Simulation summary

According to ωB97M-V//ωB97X-D3(BJ), bond cleavage in gaseous GeCl$_{3}$(NC$_{4}$H$_{8}$)⁻ yielding GeCl$_{2}$(NC$_{4}$H$_{8}$)⁻ and a neutral Cl atom (ligand: pyrrolidino) (remark: not checked against measurements) has a ΔE$_{diss}$(0 K) of 2.12 eV.
At the PBEsol ΔSCF on r²SCAN+rVV10 geometries level, a C atom (in C5H13O2Si; bonded to 2 H, C and Si) of reacted Si(nPr)(OMe)3 (split into C5H13O2Si (on Mo) and CH3O (on Mo)) on Mo(110) (clean surface) (adsorbed at an areal density of 0.65/nm²) (remark: not checked against measurements; other products may be lower) shows a core-level C 1s binding-energy shift (relative to C bonded to 2 H, C and Si in gaseous Si(nPr)(OMe)3, after adding the adsorbate-free surface's work function) of -1.01 eV.
At the r2SCAN level, wurtzite Al$_{0.67}$Sc$_{0.33}$N in which Mg replaces 6.25% of the cations and 2.08% of the N sites are left vacant for charge compensation (stress-free, one Al$_{29}$Sc$_{16}$Mg$_{3}$N$_{47}$ SQS, most favourable unconstrained ferroelectric reversal path identified in a cell of 48 f.u.) (remark: not checked against measurements) shows an energy barrier for polarization reversal of 70.0 meV per formula unit.
According to harmonic transition-state theory on RPBE//rev-vdW-DF2, the reaction CHCHCCHCH* → CHCHC* + C2H2* on Si-terminated PtSi(011) (axes b < a < c) (remark: a lower minimum than the products' lies just after the saddle) has a log10 of the reverse rate constant in s⁻¹ at 300 °C, per site at unit coverages of 1.5.
According to harmonic transition-state theory on r²SCAN+rVV10//rev-vdW-DF2, the reaction Ru(EtCp)(dmpd)* → Ru(cyclo[C(CH2CH3)CCHCHCH])(dmpd)* + H* on Ru(10-15) (dmpd: 2,4-dimethylpentadienyl) (remark: the same calculation in rev-vdW-DF2 missed its lab check on barriers; the barrier may be far too high, as the path may not begin at the reactant's lowest pose) has a log10 k$_{f}$(200 °C) in s⁻¹ of 2.6, a log10 k$_{f}$(300 °C) in s⁻¹ of 4.3, a log10 k$_{f}$(400 °C) in s⁻¹ of 5.6, a log10 of the reverse rate constant in s⁻¹ at 300 °C, per site at unit coverages of -11.7 and a log10 of the reactive sticking coefficient at 300 °C of 0.0.
At the r2SCAN level, the Si-terminated fluorite CoSi2(111) / 8.2 F atoms per nm² / Si-terminated fluorite CoSi2(111) junction (listed from the bottom up, close-packed rows parallel, the two leads aligned) (remark: an idealized interface; a lower structure may exist) shows a net charge per unit area of the F from Bader analysis of -7.7 e/nm².
At the LC-ωPBE-D3(BJ)/SMD//B3LYP-D4 level, the cleavage of the Si–O bond in the Zr silicate model cluster Si(OH)$_{3}$-OZr(OH)$_{3}$ by aqueous H$_{3}$PO$_{4}$ (3 additional explicit water molecules, 1 M etchant, associative mechanism) (remark: this method missed its lab check; the change with temperature is unreliable; the metal has fewer neighbors than in many solids, so may react far more easily than its film; the metal may hold too few waters; forms with a further bridge, which can be much lower, were left out) shows a log10 k (Eyring, per bond, k in s⁻¹, 80 °C, 1 M etchant) of 2.4 and a log10 k (Eyring, per bond, k in s⁻¹, 160 °C, 1 M etchant) of 4.3.
According to rev-vdW-DF2, the transition state for diffusion of O into the Al-terminated θ-CuAl2(001) surface (1.4 O/nm², most stable subsurface site at depth ≤ 2.15 Å ↔ most stable site at depth 2.15–5 Å) has a largest host-lattice atomic displacement u$_{max}$ of 0.44 angstrom and a host deformation energy of 0.72 eV.
At the PBEsol (partly with r²SCAN force constants) + T-matrix and Boltzmann transport level, $\mathrm{Tl_{Si}}$ in Si (q = -1, defect density 1×10²⁰ cm⁻³, without phonon-carrier scattering) (remark: the same calculation in r2SCAN missed its lab check on dopants that give free carriers) shows a mean rate of pure mass-difference scattering of phonons by defects at 1 THz of 1.9 ns⁻¹, a mean rate of pure mass-difference scattering of phonons by defects at 1.5 THz of 23 ns⁻¹, a mean rate of pure mass-difference scattering of phonons by defects at 2 THz of 460 ns⁻¹, a mean rate of pure mass-difference scattering of phonons by defects at 3 THz of 72 ns⁻¹, a mean rate of pure mass-difference scattering of phonons by defects at 4 THz of 49 ns⁻¹ and a mean rate of pure mass-difference scattering of phonons by defects at 6 THz of 60 ns⁻¹.
According to HSE06 on r²SCAN+rVV10 geometries, a free-standing ZrO$_{2}$ slab (parent phase: polar orthorhombic Pca21, orientation: (001), cation layers: 6) (polar axis along c, NH substituted for O, 2 per face per 27 Å² cell, face polarity as cut) (remark: not checked against measurements; the film left that phase as it relaxed, and what it became depends on the search) has a surface excess energy per unit area, averaged over the top and bottom surfaces and referenced to the crystal and free NH$_{3}$ and H$_{2}$O at 0 K of 2.674 J/m2 and a ΔE vs. bulk m-phase (P21/c) and free NH$_{3}$ and H$_{2}$O at 0 K of 805.2 meV per cation.
At the scalar-relativistic CCSD(T) level, the N + Cl system (two neutral atoms in free space) (lowest state found, head-on (180° c.m. scattering), c.m. energies) (remark: not checked against measurements) shows a classical turning point at 1 eV of 1.252 angstrom, a classical turning point at 3 eV of 1.196 angstrom, a classical turning point at 10 eV of 1.081 angstrom, a classical turning point at 30 eV of 0.932 angstrom, a classical turning point at 100 eV of 0.736 angstrom and a classical turning point at 300 eV of 0.520 angstrom.
According to PBEsol on r²SCAN+rVV10 geometries, a free-standing (111) film of 5 cation layers cut from cubic P-43m HfO2 (with 2 × (O replaced by NH) on each face per 44 Å² cell) (remark: not checked against measurements) has an energy of the parent bulk crystal relative to the bulk monoclinic (P21/c) phase of 155.8 meV per cation.
At the r²SCAN+rVV10 with HSE06 band edges level, $\mathrm{Rh_{Sn}}$ in α-OSn (atoms exchanged with reservoirs of the pure elements) (remark: an unsure finite-size correction; not checked against measurements) shows a defect formation energy at mid-gap of 2.87 eV and a favored charge state for the Fermi level at the gap center of 0.00 e.
According to r2SCAN, a Zn atom (bonded to 4 O; 2.69 Å from the defect) at interstitial H (charge -1; as a hydroxyl; nearest metals In at 2.5 Å, Zn at 2.5 Å, In at 2.6 Å, In at 2.6 Å and Zn at 2.7 Å) in non-crystalline In–Ga–Zn oxide with [In]:[Ga]:[Zn] = 2:1:1 (remark: not checked against measurements; a learned potential made the glass; metals trap two of the electrons, and in HSE06 such forms are almost never as stable as charge +1; without the cell's charged background, about 0.2 eV higher per unit of positive charge; with the core hole its sign may differ) has an initial-state contribution to the Zn 1s binding energy shift from the average over Zn atoms in the defect-free film of 0.56 eV and an initial-state Zn 1s core-level shift (CLS) from the same atom's binding energy in the pristine structure of 0.15 eV.
At the ωB97M-V/C-PCM//B3LYP-D4 level, the aqueous cleavage of the Si-Si bond of SiH2-SiH2 in the ring SiH2(SiH2)3 (a cluster model of amorphous silicon) by F⁻ (3 additional explicit water molecules, 1 M etchant, associative pathway, not the lowest path found) (remark: this method missed its lab check) shows a Δ‡G at 25 °C (greatest increase from the reactants or any preceding local minimum) of 46.6 kJ/mol.
At the r2SCAN level, an In atom (neighbours O at 2.05, 2.09, 2.12, 2.18 and 2.19 Å; nearest metal In at 3.08 Å; 2.38 Å from the defect) at an O vacancy (charge +2; the missing O was bonded to 2 In, 1 Ga and 1 Zn; nearest metals In at 2.4 Å, In at 2.5 Å, Zn at 2.5 Å, Ga at 2.9 Å and Ga at 3.4 Å) in amorphous InGaZnO4 (cooled at 3 K/ps) (remark: not checked against measurements; a learned potential made the glass; without the cell's charged background, about 0.2 eV higher per unit of positive charge; with the core hole its sign may differ) shows an initial-state contribution to the In 1s binding energy shift from the average over In atoms in the defect-free film of 0.44 eV and an initial-state In 1s core-level shift (CLS) from the same atom's binding energy in the pristine structure of 0.71 eV.